{"compound": "B2 MgTl", "expt.": "band gap = 0 eV (a metal, no gap)", "method": "AM05", "theoretical VBM–CBM gap [eV]": 0.00}
{"compound": "Si (elemental silicon)", "space_group": "C2/m", "system": "(001)-plane biaxial strain: +1.6%", "expt.": "unstrained Si (phase not stated): band gap = 1.1 eV (indirect, bulk)", "method": "GGA-PBE", "theoretical VBM–CBM gap [eV]": 0.17}